Computed values

Hf4Zr2FeAs2 [Amm2], -3% strain along the [010] axis, no transverse cell relaxation
functional: LDA
density of states within about 0.2 eV of the Fermi level: 0.920 states/eV per atom

MgCo2BiO6 [R3], -1% biaxial strain in the (0001) plane
functional: r2SCAN
density of states within about 0.2 eV of the Fermi level: 0.380 states/eV per atom
energy relative to the unstrained cell: 2.461 meV/atom
mean in-plane stress, positive in tension: -3.770 GPa

Nb7Ge [I4/mmm], +3% [110] uniaxial strain
functional: AM05
density of states within about 0.2 eV of the Fermi level: 1.145 states/eV per atom

TiIr2Al [Fm-3m]
functional: r2SCAN
density of states within about 0.2 eV of the Fermi level: 1.196 states/eV per atom
mean Fermi velocity: 2.128 10⁵ m/s

Fe5Co2Pt [I-4m2]
functional: PBEsol
remark: doubtful: the cells may differ in a second way, such as a distortion that only some of them made, so their differences needn't come from the stated change
density of states within about 0.2 eV of the Fermi level: 0.906 states/eV per atom
spin polarisation near the Fermi level: -54.69 %
largest spin moment on one atom: 2.698 μB

MnFeB8 [P2/m]
functional: r2SCAN+SOC
density of states within about 0.2 eV of the Fermi level: 0.170 states/eV per atom
largest spin moment on one atom: 0.724 μB
largest orbital moment on one atom, in size: 0.001 μB

AgCu2PbSe4 [I-42m]
functional: PBEsol
density of states within about 0.2 eV of the Fermi level: 0.504 states/eV per atom

Ba2Au3In4Ga [P-4m2], (100)-plane biaxial strain: -1.5%, cell clamped out of plane
functional: PBEsol
density of states within about 0.2 eV of the Fermi level: 0.506 states/eV per atom
mean in-plane stress, positive in tension: -2.334 GPa